According to r²SCAN+rVV10, the reaction Mn* + 2 Cl* + C2H6(g) → Mn vacancy + MnCl(C2H5)(g) + HCl(g) at a top Mn atom (originally bonded to 5 Cl) on MnCl₂(101̄4) (1.58 nm² surface cell) (remark: this method missed its lab check on which materials etch) has an overall reaction energy per atom removed of 5.02 eV.
At the r²SCAN+rVV10 level, the reaction Sn* + 4 F* + 4 SiBr4(g) → Sn vacancy + SnBr4(g) + 4 SiFBr3(g) at a top Sn atom (originally bonded to 5 O and 1 F) on fluorinated rutile SnO2(110), with 9.3 F per nm² (1.29 nm² cell) (remark: this method missed its lab check on which materials etch; sensitive to the slab's thickness) shows an overall reaction energy per atom removed of 1.60 eV.
At the RPBE//r²SCAN+rVV10 level, the etch reaction AlF3(s) + 2 Hacnac(g) → AlF(acnac)2(g) + 2 HF(g) (acnac = 4-iminopent-2-en-2-olate) of AlF₃ (bulk) in R-3c (remark: only r2SCAN+rVV10 has a lab check's verdict) shows an overall reaction energy per atom removed of 1.51 eV.
At the r²SCAN+rVV10 level, the reaction Ga* + 3 F* + CH3SH(g) → Ga vacancy + GaF2(SCH3)(g) + HF(g) at a top Ga atom (originally bonded to 5 F) on fivefold site on the (011̄2) surface of GaF₃ (2.01 nm² surface cell) (remark: this method missed its lab check on which materials etch) shows an overall reaction energy per atom removed of 4.45 eV.
According to ωB97M-V//r²SCAN+rVV10, the reaction Hf* + 4 F* + THF(g) → Hf vacancy + HfF4(THF)(g) at a top Hf atom (originally bonded to 6 F; already out on the surface, 6.3 Å from its lattice site) on fluorinated monoclinic HfO2(-111), with 18.3 F per nm² (in a rebuilt form of the surface, 1.31 nm² cell) (remark: not checked against measurements; the surface has many rebuilt forms, and lower ones may exist; the surface is metastable, as it has a lower form) has an overall reaction energy per atom removed of 1.50 eV.
According to ωB97M-V//r²SCAN+rVV10, the etch reaction InF3(s) + N2H4(g) → InF3(N2H4)(g) of bulk InF3 in R-3c (remark: only r2SCAN+rVV10 has a lab check's verdict) has an overall reaction energy per atom removed of 1.94 eV.
At the RPBE//r²SCAN+rVV10 level, the reaction Ba* + 2 F* + CO(g) → Ba vacancy + BaF2(CO)(g) at a top Ba atom (originally bonded to 7 F) on BaF₂(111) (1.48 nm² surface cell) (remark: not checked against measurements) shows an overall reaction energy per atom removed of 4.17 eV.
According to RPBE//r²SCAN+rVV10, the reaction Cu* + Br* + 2 pyridine(g) → Cu vacancy + CuBr(py)2(g) (py = pyridine) at a top Cu atom (originally bonded to 3 Br) on CuBr(110) (1.78 nm² surface cell) (remark: not checked against measurements; the whole slab distorted, so it may not be the real surface) has an overall reaction energy per atom removed of -0.21 eV.
At the r²SCAN+rVV10 level, the reaction Hf* + 4 F* + 2 Zn(C2H5)2(g) → Hf vacancy + HfF2(C2H5)2(g) + 2 ZnF(C2H5)(g) at a top Hf atom (originally bonded to 6 F) on HfF₄(1̄11) (1.78 nm² surface cell) (remark: this method missed its lab check on which materials etch) shows an overall reaction energy per atom removed of 5.18 eV.
According to ωB97M-V//r²SCAN+rVV10, the reaction Y* + 3 F* + 2 HNMe2(g) → Y vacancy + YF(NMe2)2(g) + 2 HF(g) at a top Y atom (originally bonded to 3 O and 3 F) on fluorinated bixbyite Y2O3(111), with 3.1 F per nm² (1.94 nm² cell) (remark: r2SCAN+rVV10 missed its lab check on which materials etch) has an overall reaction energy per atom removed of 11.91 eV.
According to ωB97M-V//r²SCAN+rVV10, the reaction La* + 3 Cl* + Hdmae(g) → La vacancy + LaCl2(dmae)(g) + HCl(g) (dmae = 2-dimethylaminoethoxide) at a top La atom (originally bonded to 8 Cl) on LaCl₃(101̄0) (1.96 nm² surface cell) (remark: r2SCAN+rVV10 missed its lab check on which materials etch) has an overall reaction energy per atom removed of 5.04 eV.
According to ωB97M-V//r²SCAN+rVV10, the etch reaction ScF3(s) + 2 CF3COOH(g) → ScF(CF3COO)2(g) + 2 HF(g) of ScF₃ (bulk) in Pm-3m (remark: only r2SCAN+rVV10 has a lab check's verdict) has an overall reaction energy per atom removed of 3.33 eV.
At the RPBE//r²SCAN+rVV10 level, the reaction Zr* + 4 F* + THF(g) → ZrF4(THF)(g) at the added Zr atom (originally bonded to 6 F) on β-ZrF₄(100) slab with one ZrF₄ unit added (1.54 nm² surface cell) (remark: not checked against measurements) shows an overall reaction energy per atom removed of -0.69 eV.
At the RPBE//r²SCAN+rVV10 level, the reaction Sn* + 4 F* + CH3CN(g) → Sn vacancy + SnF4(CH3CN)(g) at a top Sn atom (originally bonded to 6 F) on SnF₄(001) (1.65 nm² surface cell) (remark: not checked against measurements) shows an overall reaction energy per atom removed of 1.00 eV.
According to ωB97M-V//r²SCAN+rVV10, the etch reaction CdF2(s) + 2 H2(g) → CdH2(g) + 2 HF(g) of CdF₂ (bulk) in Fm-3m (remark: only r2SCAN+rVV10 has a lab check's verdict) has an overall reaction energy per atom removed of 3.48 eV.
According to r²SCAN+rVV10, the reaction Ni* + 2 Cl* + 2 C2H6(g) → Ni(C2H5)2(g) + 2 HCl(g) at the added Ni atom (originally bonded to 4 Cl) on NiCl₂ (101̄4) with one NiCl₂ unit added (1.44 nm² surface cell) (remark: this method missed its lab check on which materials etch) has an overall reaction energy per atom removed of 4.45 eV.